| Formula | Space group | System | experiment | Method | Result |
|---|---|---|---|---|---|
| CsCl-type RhIn | Pm-3m | - | - | LDA | average DOS within approximately ±0.2 eV of the Fermi level 0.620 states/eV per atom; average vF 3.996 10⁵ m/s |
| HfRuTi2N4 | P4mm | on the lattice of HfZrTi2N4 | - | PBE | average DOS within approximately ±0.2 eV of the Fermi level 0.592 states/eV per atom |
| B2 LaMg | - | - | - | PBEsol | average DOS within approximately ±0.2 eV of the Fermi level 1.006 states/eV per atom; average vF 3.628 10⁵ m/s; orientationally averaged unscreened plasma frequency 3.820 eV; ⟨ρλ⟩ (orientational average) 14.32 10⁻¹⁶ Ω m² |
| gamma-CuTi-type ZrAg | - | - | - | r²SCAN | average DOS within approximately ±0.2 eV of the Fermi level 0.541 states/eV per atom; average vF 5.040 10⁵ m/s; orientationally averaged unscreened plasma frequency 4.483 eV; unscreened plasma energy in the basal plane 4.628 eV; Drude plasma frequency for light polarized along c 4.179 eV; ⟨ρλ⟩ (orientational average) 13.43 10⁻¹⁶ Ω m² |
| intermetallic Li2AuIn | F-43m | - | - | PBEsol | average DOS within approximately ±0.2 eV of the Fermi level 0.303 states/eV per atom; average vF 10.64 10⁵ m/s; shear modulus (VRH average) 22.49 GPa; Hill-averaged Young's modulus 60.34 GPa; elastic tensor component C11 73.55 GPa; elastic tensor component C12 58.18 GPa |
| Sb2AlNAs2 | I-4m2 | - | - | r²SCAN | average DOS within approximately ±0.2 eV of the Fermi level 0.367 states/eV per atom |
| Zr | Fm-3m | - | - | LDA | average DOS within approximately ±0.2 eV of the Fermi level 1.373 states/eV per atom; average vF 5.288 10⁵ m/s; orientationally averaged unscreened plasma frequency 7.129 eV; ⟨ρλ⟩ (orientational average) 5.555 10⁻¹⁶ Ω m² |
| lanthanum germanide (LaGe2) | P6/mmm | - | - | PBEsol | average DOS within approximately ±0.2 eV of the Fermi level 0.689 states/eV per atom; average vF 5.431 10⁵ m/s |
| rock-salt LaS | - | biaxially strained by +1% in the (001) plane | - | PBE+D3(BJ) | average DOS within approximately ±0.2 eV of the Fermi level 0.580 states/eV per atom; average vF 6.820 10⁵ m/s; strain energy 3.238 meV/atom; average in-plane stress (tensile positive) 2.223 GPa |
| intermetallic LuNi2Ga2 | I4/mmm | - | - | r²SCAN | average DOS within approximately ±0.2 eV of the Fermi level 0.729 states/eV per atom |
| Ti2MoCN2 | I4mm | - | - | PBE+rVV10L | average DOS within approximately ±0.2 eV of the Fermi level 0.438 states/eV per atom |
| L12 AuPd3 | - | - | - | PBEsol | average DOS within approximately ±0.2 eV of the Fermi level 1.255 states/eV per atom; average vF 2.962 10⁵ m/s; shear modulus (VRH average) 54.94 GPa; Hill-averaged Young's modulus 150.9 GPa; elastic tensor component C11 237.5 GPa; elastic tensor component C12 178.2 GPa |
| PtGe | P63/mmc | - | - | PBEsol+SOC | average DOS within approximately ±0.2 eV of the Fermi level 0.441 states/eV per atom; average vF 7.543 10⁵ m/s |
| intermetallic LaAgPb2 | P4/nmm | - | - | optB88-vdW | average DOS within approximately ±0.2 eV of the Fermi level 0.558 states/eV per atom |
| molybdenum vanadium nitride (MoVN2) | P-6m2 | - | - | PBE | average DOS within approximately ±0.2 eV of the Fermi level 0.423 states/eV per atom; average vF 3.522 10⁵ m/s |
| niobium zirconium nitride (Nb3ZrN4) | P-6m2 | in the unit cell of Hf3ZrN4 | - | r²SCAN | average DOS within approximately ±0.2 eV of the Fermi level 0.335 states/eV per atom |
| Ge-I | - | - | - | LDA (VWN) | average DOS within approximately ±0.2 eV of the Fermi level 0.025 states/eV per atom |
| Nb2AlC MAX phase | - | uniaxially strained by +1.2% along [0001] | - | PBE | average DOS within approximately ±0.2 eV of the Fermi level 0.412 states/eV per atom; strain energy 1.410 meV/atom; σ (uniaxial, tension positive) 2.678 GPa |
| Pd2AuSbSn | P3m1 | - | - | r²SCAN | average DOS within approximately ±0.2 eV of the Fermi level 0.362 states/eV per atom; orientationally averaged unscreened plasma frequency 5.439 eV; unscreened plasma energy in the basal plane 5.602 eV; Drude plasma frequency for light polarized along c 5.098 eV; ⟨ρλ⟩ (orientational average) 13.28 10⁻¹⁶ Ω m²; in-plane ρ0 × λ (⊥ c) 12.65 10⁻¹⁶ Ω m² |
| MgAgAs-type YAuPb | - | - | - | LDA | average DOS within approximately ±0.2 eV of the Fermi level 0.068 states/eV per atom |
| δ′-LiAl3 | - | - | - | PBEsol | average DOS within approximately ±0.2 eV of the Fermi level 0.321 states/eV per atom; average vF 11.58 10⁵ m/s; shear modulus (VRH average) 43.67 GPa; Hill-averaged Young's modulus 107.7 GPa; elastic tensor component C11 128.7 GPa; elastic tensor component C12 36.34 GPa |
| WRu2Ag | Fm-3m | - | - | PBEsol | average DOS within approximately ±0.2 eV of the Fermi level 0.939 states/eV per atom; average vF 3.322 10⁵ m/s; shear modulus (VRH average) 64.42 GPa; Hill-averaged Young's modulus 179.4 GPa; elastic tensor component C11 298.3 GPa; elastic tensor component C12 266.7 GPa |
| K | Im-3m | - | shear modulus 1.3 GPa (bcc), Young's modulus 3.52 GPa, C11 3.7 GPa (300 K), C12 3.1 GPa (300 K) | PBEsol | average DOS within approximately ±0.2 eV of the Fermi level 0.750 states/eV per atom; average vF 8.130 10⁵ m/s; shear modulus (VRH average) 1.29 GPa; Hill-averaged Young's modulus 3.46 GPa; elastic tensor component C11 4.20 GPa; elastic tensor component C12 3.51 GPa |
| iridium palladium silicide (IrPdSi2) | P4/mmm | - | - | LDA | average DOS within approximately ±0.2 eV of the Fermi level 0.638 states/eV per atom; average vF 5.027 10⁵ m/s |
| ordered Nb0.5Ta0.5Mo | Fm-3m | - | - | PBEsol | average DOS within approximately ±0.2 eV of the Fermi level 0.587 states/eV per atom; orientationally averaged unscreened plasma frequency 8.246 eV; ⟨ρλ⟩ (orientational average) 6.520 10⁻¹⁶ Ω m² |
| Ni3Sc2S2 | R-3m | - | - | LDA | average DOS within approximately ±0.2 eV of the Fermi level 0.451 states/eV per atom |
| tantalum phosphide (TaP2) | P6/mmm | - | - | r²SCAN | average DOS within approximately ±0.2 eV of the Fermi level 0.590 states/eV per atom; average vF 7.553 10⁵ m/s; orientationally averaged unscreened plasma frequency 9.375 eV; unscreened plasma energy in the basal plane 9.164 eV; Drude plasma frequency for light polarized along c 9.784 eV; ⟨ρλ⟩ (orientational average) 5.537 10⁻¹⁶ Ω m² |
| Mg3Sn2S2 | R-3m | - | - | r²SCAN | average DOS within approximately ±0.2 eV of the Fermi level 0.345 states/eV per atom; elastic tensor component C11 48.08 GPa; elastic tensor component C12 26.49 GPa; elastic tensor component C13 28.34 GPa; elastic tensor component C33 85.47 GPa; elastic tensor component C44 3.43 GPa |
| Cu3Au-type ScPt3 | - | - | - | LDA | average DOS within approximately ±0.2 eV of the Fermi level 0.645 states/eV per atom; average vF 4.083 10⁵ m/s |
| TiHfCN | P4/mmm | - | - | r²SCAN | average DOS within approximately ±0.2 eV of the Fermi level 0.271 states/eV per atom; average vF 7.227 10⁵ m/s |
| intermetallic TiWMoAl | F-43m | - | - | PBE | average DOS within approximately ±0.2 eV of the Fermi level 1.019 states/eV per atom; average vF 2.533 10⁵ m/s |
| TiNbSiGe | Cmm2 | - | - | rev-vdW-DF2 | average DOS within approximately ±0.2 eV of the Fermi level 0.514 states/eV per atom; average vF 4.028 10⁵ m/s |